wurtzite GaN [P63mc], P on N's site next to interstitial H, charge 0, spin 1/2, about Cs symmetry, nucleus: N with 4 Ga at 1.94 to 1.96 Å, 4.93 Å from the atom with the most spin | DD-PBE0 on HSE06 geometries (remark: this charge is never the stable one) | isotropic ¹⁴N hyperfine coupling a: 14.3 MHz | axial ¹⁴N hyperfine coupling b (A∥ = a + 2b): 1.91 MHz | quadrupole coupling eQVzz/h of ¹⁴N: 0.36 MHz | net spin on the atom (in its Voronoi cell): 0.040 electrons
sinoite (Si2N2O), v_N–F_O center, charge +1, spin 1/2, about C1 symmetry, nucleus: N with 3 Si at 1.70 to 1.71 Å, 1.7 Å from the atom with the most spin | r2SCAN on HSE06 geometries (remark: this charge is never the stable one; in a test radical the isotropic part was over 25% off the all-electron value) | isotropic ¹⁴N hyperfine coupling a: 19.7 MHz | axial ¹⁴N hyperfine coupling b (A∥ = a + 2b): 2.28 MHz
β-Si3N4, O_i–C_N center, charge +2, spin 1/2, on the N site with 3 Si at a mean 1.73 Å, about C1 symmetry, nucleus: N with 1 C at 1.46 Å and 3 Si at 1.92 to 1.94 Å, 1.46 Å from the atom with the most spin | HSE06 | isotropic ¹⁴N hyperfine coupling a: -2.90 MHz | axial ¹⁴N hyperfine coupling b (A∥ = a + 2b): 2.24 MHz | quadrupole coupling eQVzz/h of ¹⁴N: 2.11 MHz | field-gradient asymmetry η: 0.16 | net spin on the atom (in its Voronoi cell): 0.038 electrons | net s spin on the atom (in its PAW sphere): -0.001 electrons
w-AlN, point defect P_Al, charge -3, spin 1/2, about C1 symmetry, nucleus: N with 4 Al at 1.85 to 1.94 Å, 3.07 Å from the atom with the most spin | PBEsol on HSE06 geometries (remark: this charge is never the stable one) | isotropic ¹⁴N hyperfine coupling a: 14.6 MHz | axial ¹⁴N hyperfine coupling b (A∥ = a + 2b): 1.73 MHz | quadrupole coupling eQVzz/h of ¹⁴N: -0.27 MHz | net spin on the atom (in its Voronoi cell): 0.041 electrons